Formula; Space group; Case; Theory; Remark; Result
amorphous InGaZnO4; -; "O atom (neighbours Ga at 1.95 Å (which has 3 O), Ga at 1.96 Å (5 O), In at 2.06 Å (4 O); 2.37 Å from the defect) at an O vacancy (charge 0; the missing O was bonded to 2 In, 1 Ga and 1 Zn; nearest metals Ga at 1.4 Å, In at 2.0 Å, Zn at 2.5 Å, In at 2.7 Å and Zn at 3.2 Å)"; r2SCAN ΔSCF; "not checked against measurements; a learned potential made the glass"; O 1s core-level binding energy shift relative to the O average in the defect-free film -0.19 eV
CH3 adsorbed on Ru(10-11); -; -; rev-vdW-DF2; -; "shortest C–Ru bond length between adsorbate and surface 2.25 Å; largest C-H bond length inside the adsorbate 1.13 Å"
wurtzite-phase AlN in which 4.17% of the anions are replaced by carbon and 4.17% by oxygen; -; fully relaxed Al48C2N44O2 supercell; r²SCAN; -; open-circuit longitudinal sound velocity along the c axis 10.99 km/s
TMS-functionalized α-cristobalite SiO2(101) with 2.4 O-TMS and 2.4 OH per nm²; -; "surface O atom (bonded to H and Si, and to Ga of the adsorbate; 3.4 Å below the adsorbate-free surface's top heavy atom) beside intact adsorbed GaMe3, coverage 0.61 × 10¹⁴ cm⁻²"; r2SCAN ΔSCF on r2SCAN+rVV10 geometries; "its lab check passed, but had no case like this; one of several forms of this termination"; "O 1s core ionization energy (relative to the vacuum level of the surface with no adsorbate, calibrated using one experimental peak) 538.31 eV; O 1s core-level shift with respect to the substrate line 1.05 eV; initial-state O 1s chemical shift referenced to the substrate signal 0.92 eV; final-state (screening) contribution to the O 1s binding energy shift from the substrate line 0.13 eV"
a free-standing (001) film of 6 cation layers cut from polar orthorhombic (Pca21) HfO2; -; polar axis c, with 1 × (O replaced by 2 F) on each face per 26 Å² cell, faces named by its polarization as cut; r2SCAN+rVV10; "not checked against measurements; the film left that phase as it relaxed, and what it became depends on the search"; "excess normal force per unit width per face along the 5.01 Å cell edge (positive in tension) -3.37 N/m; excess stress per surface transverse to the 5.01 Å cell edge (positive values tensile) 2.47 N/m; per-face excess shear stress magnitude along the 5.01 Å cell vector 0.37 N/m"
clean silicon (100) surface with p(2×2) ordering of buckled dimers; -; B2H6 adsorbed, 1.18 nm² slab cell, gas phase at 10 Pa; transition-state theory on optB88-vdW//r2SCAN+rVV10; not checked against measurements; log10(θ) at adsorption-desorption equilibrium for the intact molecule, 250 °C, reactions ignored -7.3
amorphous In-Ga oxide (In:Ga = 3:1); -; "O atom (bonded to 4 In; 3.74 Å from the defect) at an O vacancy holding two H (charge 0; as two H on metals; the missing O was bonded to 3 In; nearest metals In at 1.9 Å, In at 2.1 Å, In at 2.1 Å, In at 3.7 Å and In at 3.7 Å)"; r²SCAN; "not checked against measurements; a learned potential made the glass; with the core hole its sign may differ"; "ΔEB(O 1s, initial state) with respect to the pristine-film O average 0.02 eV; O 1s binding energy shift without final-state effects, relative to the same atom in the absence of the defect -0.09 eV"
4H-SiC; P63mc; B on C's site next to B on C's site, 4H polytype, charge -1, spin 1/2, on the quasi-cubic site of C and the quasi-cubic site of C, about Cs symmetry, nucleus: C with 4 Si at 1.84 to 1.89 Å, 3.1 Å from the atom with the most spin; HSE06; -; "¹³C hyperfine A-tensor eigenvalue closest to zero -0.27 MHz; middle principal component of the carbon-13 HFC tensor (ordered by magnitude) -1.19 MHz; A(¹³C) principal value (largest in magnitude) 4.83 MHz; core spin-polarisation contribution to the ¹³C Fermi contact term -2.29 MHz"
6-atom Pt cluster on bare β-Si3N4(0001); -; before reaction with the surface; rev-vdW-DF2; "the same calculation in r2SCAN+rVV10 missed its lab check; the surface is metastable, as it has a lower form; the flat form isn't level"; energy of the heaped or upright form less the flat-lying form 1.15 eV
Mo; Im-3m, cubic; Mo-site Zn impurity at the screw dislocation (b = 1/2⟨111⟩), Burgers vector b = 1/2⟨111⟩, ξ = ⟨111⟩, linear defect density of 1 per 8.1 Å; RPBE on PBEsol geometries; the same calculation in r2SCAN missed its lab check in other metals; binding energy to the dislocation (positive = attractive) 0.58 eV
gas-phase DEA reaction SnFI3 + e⁻ → SnFI2⁻ + I; -; -; ωB97M-V//ωB97X-D3(BJ); not checked against measurements; 0 K thermochemical threshold energy -1.71 eV
FNO adsorbed on the hydroxylated α-Al2O3 (0001) surface (15.3 bridging OH nm⁻²); -; molecular adsorbate, areal density 0.73 nm⁻²; r2SCAN+rVV10; not checked against measurements; E_slab+ads − E_slab − E_ads,free -0.65 eV
gas-phase reaction Pt(MeCp)Me3 + H2O → Pt(MeCp)Me2(OH) + CH4; -; -; PBE0-D3(BJ); -; "modulus of the imaginary harmonic frequency of the transition structure 1111 cm^-1; d(O-H) of the breaking bond in the transition state 1.359 Å; d(Pt-C) of the breaking bond in the transition state 2.338 Å; C-H distance of the forming bond at the TS 1.308 Å; Pt-O distance of the forming bond at the TS 2.151 Å"
amorphous oxide with a metal composition of In:Ga:Zn = 3:1:2; -; "In atom (bonded to 6 O; 3.38 Å from the defect) at interstitial H (charge -1; as a hydroxyl; nearest metals Zn at 2.3 Å, Zn at 2.5 Å, In at 2.8 Å, In at 2.8 Å and Zn at 2.9 Å)"; r²SCAN; "not checked against measurements; a learned potential made the glass; it may ionize in a larger cell; metals trap two of the electrons, and in HSE06 such forms are almost never as stable as charge +1; without the cell's charged background, about 0.2 eV higher per unit of positive charge; with the core hole its sign may differ"; "ΔEB(In 1s, initial state) with respect to the pristine-film In average 0.03 eV; In 1s binding energy shift without final-state effects, relative to the same atom in the absence of the defect 0.28 eV"
CNH* → CN* + H* on Si/Ti-terminated Ti5Si3(0001); -; -; rev-vdW-DF2; "not checked against measurements; the program warned about an electronic state"; ΔE_rxn (species adsorbed separately) -1.23 eV
initially bare GaAs(110), after adsorbing 13.3 Cl per nm²; -; 1.35 nm² cell; HSE06//r2SCAN+rVV10; "a rebuilt layer, which a real surface needn't reach; r2SCAN+rVV10 missed its lab check on level shifts"; surface-modification-induced change in vacuum level relative to the electrostatic potential at the slab center 2.04 eV